| Crystal | Symmetry | Case | Method | Rise of the phonon-limited resistivity with temperature at 300 K in r2SCAN, with any correction for spin-orbit coupling [% per K] |
|---|---|---|---|---|
| ThY4N4 | I4/m | - | Ziman's formula (on r2SCAN's electron-phonon coupling, with PBEsol's spin-orbit correction) | 0.418 |
| La5SnTe4 | I4/m | - | Ziman's formula (on r2SCAN's electron-phonon coupling, with PBEsol's spin-orbit correction) | 0.345 |
| Hf6ON2 | P-31m | spin-orbit: if heavy | Ziman's formula (on r2SCAN's electron-phonon coupling, with PBEsol's spin-orbit correction) | 0.396 |
| PtAc2Se | R-3m | - | Ziman's formula (on r2SCAN's electron-phonon coupling, with PBEsol's spin-orbit correction) | 0.341 |
| SnSc3O | P4/mbm | - | Ziman's formula (on r2SCAN's electron-phonon coupling, with PBEsol's spin-orbit correction) | 0.383 |
| ScNiIrSi3 | I4/mmm | - | Ziman's formula (on r2SCAN's electron-phonon coupling, with PBEsol's spin-orbit correction) | 0.372 |
| LaTe | P63/mmc | spin-orbit: if heavy | Ziman's formula (on r2SCAN's electron-phonon coupling, with PBEsol's spin-orbit correction) | 0.343 |
| La3Te4 | I-43d | - | Ziman's formula (on r2SCAN's electron-phonon coupling, with PBEsol's spin-orbit correction) | 0.341 |
| Hf4ScN4 | I4/m | - | Ziman's formula (on r2SCAN's electron-phonon coupling, with PBEsol's spin-orbit correction) | 0.437 |
| Zr6ZnSn | Pm-3 | - | Ziman's formula (on r2SCAN's electron-phonon coupling, with PBEsol's spin-orbit correction) | 0.354 |
| In2SbTe | P4/mmm | - | Ziman's formula (on r2SCAN's electron-phonon coupling, with PBEsol's spin-orbit correction) | 0.342 |
| PdTa | P4/nmm | - | Ziman's formula (on r2SCAN's electron-phonon coupling, with PBEsol's spin-orbit correction) | 0.353 |
| Rh4Sn3As | R3 | spin-orbit: if heavy | Ziman's formula (on r2SCAN's electron-phonon coupling, with PBEsol's spin-orbit correction) | 0.347 |
| SnPd2K2 | Immm | spin-orbit: if heavy | Ziman's formula (on r2SCAN's electron-phonon coupling, with PBEsol's spin-orbit correction) | 0.341 |
| SnRh2Ba2 | C2/c | - | Ziman's formula (on r2SCAN's electron-phonon coupling, with PBEsol's spin-orbit correction) | 0.342 |
| GaTa3Si | Pmc21 | spin-orbit: if heavy | Ziman's formula (on r2SCAN's electron-phonon coupling, with PBEsol's spin-orbit correction) | 0.364 |